DFT results

Compound  Symmetry  Case  Functional  Remark  Result
CdSn2Te3  P-3m1  -  WC  doubtful  near-Fermi-level density of states (DOS, window half-width ≈ 0.2 eV) 0.099 states/eV per atom
monoclinic Ge1 Si1 Ti1  C2/c, monoclinic  -  revPBE  -  near-Fermi-level density of states (DOS, window half-width ≈ 0.2 eV) 0.359 states/eV per atom
orthorhombic Ge1 Pd2 Si1  Pmma, orthorhombic  (100) surface plane, 9.8 Å thick  PBEsol  -  near-Fermi-level density of states (DOS, window half-width ≈ 0.2 eV) 0.244 states/eV per atom
trigonal Co1 Ni2 Si6  P3̄m1, trigonal  (101̄0) surface plane, 9.8 Å thick  vdW-DF  doubtful  near-Fermi-level density of states (DOS, window half-width ≈ 0.2 eV) 0.290 states/eV per atom
Pd  -  (111) surface plane, 11.2 Å thick  r2SCAN  -  near-Fermi-level density of states (DOS, window half-width ≈ 0.2 eV) 2.096 states/eV per atom
L10 PdNi  P4/mmm, tetragonal  -  PBEsol  -  near-Fermi-level density of states (DOS, window half-width ≈ 0.2 eV) 1.620 states/eV per atom; ⟨vF⟩ 2.892 10⁵ m/s; spin polarization near the Fermi level -72.72 %; GH 81.64 GPa; Hill Young's modulus EH 216.7 GPa; elastic constant C11 319.9 GPa
CaMnCoP2  I-4m2  (100) surface, 7.6 Å film  rev-vdW-DF2  doubtful  near-Fermi-level density of states (DOS, window half-width ≈ 0.2 eV) 0.755 states/eV per atom
orthorhombic Ir1 Si1 Ti1  Pnma, orthorhombic  (010) surface plane, 5.8 Å thick  LDA  -  near-Fermi-level density of states (DOS, window half-width ≈ 0.2 eV) 0.816 states/eV per atom
monoclinic Cr2 N5 Ti3  C2/m, monoclinic  (100) surface plane, 8.4 Å thick  PBEsol  -  near-Fermi-level density of states (DOS, window half-width ≈ 0.2 eV) 0.553 states/eV per atom; spin polarization near the Fermi level 28.00 %; largest local magnetic moment (spin contribution) 1.745 μB
tetragonal Al4 Cu1 Pt1  I422, tetragonal  (100) surface plane, 9.2 Å thick  PBE  -  near-Fermi-level density of states (DOS, window half-width ≈ 0.2 eV) 0.356 states/eV per atom
cubic Na1 Th3  Pm3̄m, cubic  -  PBEsol  -  near-Fermi-level density of states (DOS, window half-width ≈ 0.2 eV) 1.506 states/eV per atom; GH 23.01 GPa; Hill Young's modulus EH 59.64 GPa; elastic constant C11 63.37 GPa; elastic constant C12 41.31 GPa; elastic constant C44 37.47 GPa
IrCuAl4  I422  (100) surface, 6.1 Å film  LDA  -  near-Fermi-level density of states (DOS, window half-width ≈ 0.2 eV) 0.399 states/eV per atom